single interstitial Cu atom in a-Zn2SiO4, ensemble mean over amorphous models, lowest-energy site in each by r²SCAN (remark: not checked against measurements; a learned potential made the glass) -> trap level E_t − E_v (+1/+2) 1.15 eV
rutile titanium dioxide, Sc-on-Ti substitution by HSE (remark: less sure for a partly filled d or f shell; the host's gap is unsure; not checked against measurements) -> trap level E_t − E_v (-1/+1) 0.34 eV, trap depth E_c − E_t (-1/+1) 3.07 eV
hexagonal gallium nitride, W in an interstitial position, μ_tot(q = +3) = 1 μB, μ_tot(q = +2) = 2 μB, q = +3 in a metastable atomic configuration by HSE -> trap level E_t − E_v (+2/+3) 1.32 eV, trap depth E_c − E_t (+2/+3) 1.89 eV
silicon-I, Be in an interstitial position, μ_tot(q = +1) = 1 μB, μ_tot(q = 0) = 0 μB, q = 0 in a metastable atomic configuration by HSE -> trap level E_t − E_v (0/+1) 0.91 eV, donor ionization energy (0/+1) 0.22 eV
theta-alumina, F-on-O substitution neighboring H in an interstitial position, lowest-energy configuration for each charge state by r²SCAN (remark: one charge would lose its carrier to a band; not checked against measurements) -> trap level E_t − E_v (-2/0) 5.74 eV, dε(0/-2)/dP, referenced to the VBM 17 meV/GPa, rate of change with pressure of E_C − E_T for the (0/-2) level 28 meV/GPa
an extra Sb atom in organosilicate glass (SiCOH) with CH2 as a quarter of its bridges, mean over cells' lowest sites by PBEsol on r2SCAN geometries (remark: not checked against measurements; the glass is a bond-switching model; inside a band) -> trap level E_t − E_v (+2/+3) -0.59 eV, trap level E_t − E_v (+1/+2) -0.27 eV
monoclinic hafnium oxide in P21/c, Ta-on-Hf substitution, lowest-energy configuration for each charge state by HSE (remark: not checked against measurements) -> acceptor ionization energy (-1/0) 5.18 eV, dε(0/-1)/dP, referenced to the VBM 18 meV/GPa, rate of change with pressure of E_C − E_T for the (0/-1) level -17 meV/GPa
an adatom of O on free-standing monolayer GeSe (puckered) by HSE (remark: the same atoms are lower as another defect; one charge is never the lowest in HSE06 (negative U); such values missed their lab check) -> acceptor ionization energy (-1/0) 1.45 eV, trap depth E_c − E_t (-1/0) 0.46 eV, CTL (0/-1) w.r.t. vacuum -3.66 eV
monoclinic zirconia in P21/c, N-on-O substitution, Wyckoff 4e, neighbour shell 3 × Zr + 1 × O, d_avg = 2.21 Å by r2SCAN with HSE06 band edges (remark: an unsure finite-size correction; a charge may not be stable; the host's gap may be too narrow; this method missed its lab check) -> trap level E_t − E_v (+3/+4) 1.32 eV, trap depth E_c − E_t (+3/+4) 3.89 eV
rutile magnesium fluoride in P42/mnm, As in an interstitial position by DD-RSH-CAM (remark: a lower state may be missing; the host's gap may be too wide; this method missed its lab check) -> trap level E_t − E_v (+2/+3) 6.90 eV, trap depth E_c − E_t (+2/+3) 7.30 eV, trap level E_t − E_v (+1/+2) 7.67 eV, trap depth E_c − E_t (+1/+2) 6.54 eV, trap level E_t − E_v (0/+1) 9.53 eV, donor ionization energy (0/+1) 4.68 eV
diamond-cubic Ge in Fd-3m, N on Ge's site, net spin 1 μB at charge 0 and 0 μB at charge -1, in a metastable form at charge 0 by HISS (remark: this method missed its lab check) -> acceptor ionization energy (-1/0) 0.57 eV, trap depth E_c − E_t (-1/0) 0.49 eV
InAl7N8 in Cm, C on In's site, an ordered alloy by DD-RSH-CAM (remark: a charge may not be stable; this method missed its lab check) -> trap level E_t − E_v (0/+1) 4.35 eV, donor ionization energy (0/+1) 0.87 eV, acceptor ionization energy (-1/0) 4.56 eV, trap depth E_c − E_t (-1/0) 0.67 eV
ordered Hf0.5Zr0.5O2 in P21, Ti-on-Hf substitution, ordered alloy by G₀W₀@r2SCAN + r2SCAN relaxation energies (remark: less sure for a partly filled d or f shell; the host's gap may be too narrow; not converged with the cell's size; not checked against measurements) -> acceptor ionization energy (-1/0) 3.94 eV
low quartz (silica), B-on-Si substitution neighboring an O vacancy, total magnetic moment 1 μB for q = 0 and 0 μB for q = -1 by r²SCAN (remark: the pair isn't bound at some charges; this method missed its lab check) -> acceptor ionization energy (-1/0) 4.47 eV, trap depth E_c − E_t (-1/0) 2.14 eV
Se adatom on freestanding monolayer 1T-PtSe2 by r2SCAN+rVV10 (remark: depends on the cell's size; the carrier is lower when delocalised; such values missed their lab check) -> trap level E_t − E_v (0/+1) -0.46 eV, donor ionization energy (0/+1) 2.04 eV, CTL (+1/0) w.r.t. vacuum -6.42 eV
4H-silicon carbide, Ru in an interstitial position, lowest-energy configuration for each charge state by DD-r2SCAN (remark: not checked against measurements) -> trap level E_t − E_v (+1/+2) 2.20 eV, dε(+2/+1)/dP, referenced to the VBM 13 meV/GPa, rate of change with pressure of E_C − E_T for the (+2/+1) level -10 meV/GPa
interstitial Mg solute atom in organically modified silicate glass (SiCOH) with two methyl groups to every three Si, ensemble mean over amorphous models, lowest-energy site in each by r2SCAN+rVV10 on r2SCAN geometries (remark: not checked against measurements; the glass is a bond-switching model) -> trap level E_t − E_v (0/+2) 3.39 eV
tetragonal barium titanate, Ni-on-Ba substitution by r2SCAN with HSE06 band edges (remark: the perfect host is probably unstable at 0 K; not converged with the cell's size; less sure for a partly filled d or f shell; the host's gap is unsure; this method missed its lab check) -> trap level E_t − E_v (+1/+2) 0.47 eV, trap depth E_c − E_t (+1/+2) 2.84 eV
macedonite (lead titanate), Mo-on-Pb substitution by DD-RSH-CAM (remark: less sure for a partly filled d or f shell) -> trap level E_t − E_v (+3/+4) 0.95 eV, trap depth E_c − E_t (+3/+4) 2.93 eV, trap level E_t − E_v (+2/+3) 1.78 eV, trap depth E_c − E_t (+2/+3) 2.10 eV
GeSi3 in P-4m2, interstitial C, an ordered alloy by r2SCAN with HSE06 band edges (remark: a lower state may be missing; a charge may not be stable; this method missed its lab check) -> acceptor ionization energy (-1/0) 0.88 eV, trap depth E_c − E_t (-1/0) 0.05 eV
ordered Sc0.125Al0.875N in Cm, Ni in an interstitial position, ordered alloy by r2SCAN with HSE06 band edges (remark: a lower state may be missing; less sure for a partly filled d or f shell; a charge may not be stable; the host's gap may be too narrow) -> acceptor ionization energy (-1/0) 5.04 eV, trap depth E_c − E_t (-1/0) 0.31 eV, trap level E_t − E_v (-2/-1) 5.10 eV, trap depth E_c − E_t (-2/-1) 0.25 eV
added tin atom in sp²-hybridized amorphous BN, ensemble mean over amorphous models, lowest-energy site in each by r2SCAN+rVV10 on r2SCAN geometries (remark: not checked against measurements; the glass is a bond-switching model; the guest binds to a flaw of the glass in some cells; an electronic state is unsure; charge or spin leaves the guest in some cells) -> trap level E_t − E_v (0/+1) 1.20 eV
Cl_S in free-standing monolayer 2H-MoS2 under 2% biaxial tensile strain by dielectric-dependent range-separated hybrid r2SCAN (remark: such values missed their lab check) -> trap level E_t − E_v (0/+1) 1.37 eV, donor ionization energy (0/+1) 0.87 eV, CTL (+1/0) w.r.t. vacuum -5.14 eV
Cl-for-Se substitution in a freestanding 2H-phase WSe2 monolayer by r2SCAN+rVV10 (remark: such values missed their lab check) -> trap level E_t − E_v (0/+1) 1.16 eV, donor ionization energy (0/+1) 0.54 eV, CTL (+1/0) w.r.t. vacuum -4.18 eV, acceptor ionization energy (-1/0) 1.76 eV, trap depth E_c − E_t (-1/0) -0.06 eV, CTL (0/-1) w.r.t. vacuum -3.58 eV